Simulation summary

gas-phase dissociative ionization e⁻ + SiCl2(PMe3) → SiCl2 + PMe3⁺ + 2 e⁻
functional: ωB97M-V//ωB97X-D3(BJ)
remark: not checked against measurements
thermochemical onset at 0 K: 8.82 eV

H-terminated Ge(100)-(2×1) (one H per dimer atom), loss peak (mostly the Ge-H stretch of GeH bonded to three Ge) in the infrared difference spectrum (after less before, reacting groups only, field normal to the surface, 20 cm-1 line width) of the step Ge-H* + HfCl4 → Ge-HfCl3* + HCl, 1.3 nm² surface cell
functional: r2SCAN+rVV10
remark: the product may have lower forms
harmonic vibrational frequency: 2060 1/cm

neutral Ne atom interacting with a neutral Tc atom in vacuum, lowest state found, E(AB) − E(A) − E(B)
functional: scalar-relativistic ωB97M-V
remark: not checked against measurements
interaction potential at an internuclear distance of 1.1 Å: 45.48 eV
interaction potential at an internuclear distance of 1.2 Å: 30.14 eV
interaction potential at an internuclear distance of 1.3 Å: 19.60 eV
interaction potential at an internuclear distance of 1.4 Å: 12.85 eV
interaction potential at an internuclear distance of 1.5 Å: 8.576 eV
interaction potential at an internuclear distance of 1.6 Å: 5.861 eV

gas-phase dissociative ionization e⁻ + ZnCl(OEt) → Zn(OEt) + Cl⁺ + 2 e⁻
functional: ωB97M-V//ωB97X-D3(BJ)
remark: not checked against measurements
thermochemical onset at 0 K: 17.50 eV

amorphous SiOCN with 11% H (modelled as Si40O40N18C10H14), one Kr atom, at one cell's lowest site, centred 2.8 Å from the nearest atom of the undisturbed glass, closest contact Kr to H 2.80 Å
functional: PBE0-D3(BJ) on r2SCAN+rVV10 geometries
remark: not checked against measurements; the glass is a bond-switching model
solution energy E$_{sol}$ (gas-phase reference, negative = bound): -0.35 eV

Co on W's site in free-standing monolayer 2H-WS2
functional: HSE06
remark: a hybrid suits the metal reservoir poorly; not checked against measurements
uncharged-defect formation energy (μ_Co from hcp Co, μ_W from bcc W): 4.09 eV

fourth transition state in the aqueous cleavage of the Hf-O bond of Hf(OH)3-OHf(OH)3 (a cluster model of HfO2) by HF2⁻, 2 further explicit waters, etchant at 1 mol/L, a path on which the metal first binds the new group; at this point: Hf-O breaks
functional: ωB97M-V/SMD//B3LYP-D4
Hf–O(leaving group) Wiberg bond index: 0.05
IAO net charge q(Hf) of the central atom: 1.85 e
leaving-oxygen IAO charge: -0.90 e

non-crystalline In–Ga–Zn oxide with [In]:[Ga]:[Zn] = 4:2:3, In atom (bonded to 6 O at 2.07 to 2.35 Å), pristine, quenched model 1
functional: r2SCAN with semicore states
remark: such values missed their lab check, which had only other elements; a learned potential made the glass
C_Q(¹¹⁵In): -307 MHz